DFT results

- Ga in place of one Si atom in the top plane of the Co/Si-terminated CoSi(100) surface: BEEF-vdW on rescaled rev-vdW-DF2 geometries (remark: the same calculation in rev-vdW-DF2 missed its lab check on pure metals) segregation energy (from the like site 4.4 Å deep, negative if this site is favored) -0.53 eV
- Ge (No. 227), As substituting for Ge at the (111) coherent twin boundary, charge state +1: r2SCAN (VASP) (remark: not checked against measurements) segregation energy (on the site nearest the fault plane, negative if bound) -0.031 eV
- Hf (No. 194), Bi_Hf at the (0001) I2 stacking fault: RPBE on r2SCAN geometries (remark: not checked against measurements) segregation energy (on the site nearest the fault plane, negative if bound) -0.575 eV
- Ru (No. 225), titanium replacing ruthenium at the intrinsic stacking fault on the (111) plane: r2SCAN (VASP) (remark: not checked against measurements) segregation energy (on the site nearest the fault plane, negative if bound) 0.151 eV, segregation energy (on the lowest site near the fault, negative if bound) -0.067 eV
- AlN (No. 186), Te_N at the (0001) I1 stacking fault, charge state +1: HSE06 on r2SCAN geometries (remark: not checked against measurements; a lower structure may be missing) segregation energy (on the site nearest the fault plane, negative if bound, from the side of the polar fault on which the guest's energy is lower) -0.125 eV
- Cu (No. 225), As_Cu at the unstable stacking fault along the 1/2[1-10] slip path on (110): PBEsol on r2SCAN geometries (remark: not checked against measurements) segregation energy (on the site nearest the fault plane, negative if bound) -0.398 eV
- GaN (No. 186), Ti_Ga at the (0001) I2 stacking fault, charge state +1: HSE06 on r2SCAN geometries (remark: not checked against measurements) segregation energy (on the site nearest the fault plane, negative if bound, from the side of the polar fault on which the guest's energy is lower) 0.152 eV, segregation energy (on the lowest site near the fault, negative if bound, from the side of the polar fault on which the guest's energy is lower) 0.000 eV
- SiC (No. 186), substitutional B on the Si site at the (4,4) quadruple Shockley stacking fault on the (0001) plane, 4H polytype, Zhdanov notation read towards the Si face, charge state -1: HSE06 on r2SCAN geometries (VASP) (remark: not checked against measurements; uncertain by about 0.01 eV from the potential step across the fault) segregation energy (on the site nearest the fault plane, negative if bound, from the bulk's hexagonal site, from the side of the polar fault on which the guest's energy is lower) 0.130 eV, segregation energy (on the lowest site near the fault, negative if bound, from the bulk's hexagonal site, from the side of the polar fault on which the guest's energy is lower) 0.109 eV